Simulation summary

Formula; System; Theory; Remark; Overall activation energy (no ZPE) [eV]
outward transport of carbon atoms at the Al3Ti (110) facet terminated by aluminum; 1.4 C nm⁻², initial state: lowest-energy site 2.15–5 Å deep, final state: lowest-energy site ≤ 2.15 Å deep; RPBE on rescaled rev-vdW-DF2 geometries; "not checked against measurements; a whole plane shifted sideways, so it may depend on the slab's size"; 1.80